{"formula": "Cu₆Si (copper silicide)", "sg": "No. 166", "case": "(213̄7) facet", "xc": "r2SCAN meta-GGA", "E_surf [J/m2]": 1.53}
{"formula": "KSc2Sb2", "sg": "I4/mmm", "xc": "r²SCAN+rVV10", "mean atomic volume [Å3/atom]": 33.0}
{"formula": "ZnBeTe₂ (zinc beryllium telluride)", "sg": "No. 160", "case": "(112̄0) facet", "xc": "r2SCAN meta-GGA", "E_surf [J/m2]": 0.32}
{"formula": "CaGa", "sg": "Pnma", "xc": "r2SCAN meta-GGA", "theoretical energy gap [eV]": 0.00}
{"formula": "Cu₂Al₂Te₃Se", "sg": "No. 17", "xc": "HSE06 hybrid DFT", "hole Fermi surface complexity factor (HSE06)": 0.9, "smallest principal hole effective mass (HSE06) [m_e]": 0.48, "largest principal hole effective mass (HSE06) [m_e]": 0.68, "minimum vertical separation between the two highest valence bands near the VBM (HSE06) [eV]": 0.04, "assured p-type complexity factor at the HSE06 level": 0.9, "assured HSE06 hole DOS effective mass [m_e]": 0.54}
{"formula": "SrTi₂O₄ (strontium titanium oxide)", "sg": "No. 63", "xc": "HSE06 hybrid DFT", "E_form [eV atom⁻¹]": -3.07}
{"formula": "Er₆NiI₁₀ (erbium nickel iodide)", "sg": "No. 2", "xc": "HSE06 hybrid DFT", "remark": "4f levels left out", "theoretical Eg^dir [eV]": 1.16, "theoretical band gap with SOC [eV]": 1.01}
{"formula": "lithium gallate", "sg": "No. 227", "xc": "r2SCAN meta-GGA", "K0 [GPa]": 151}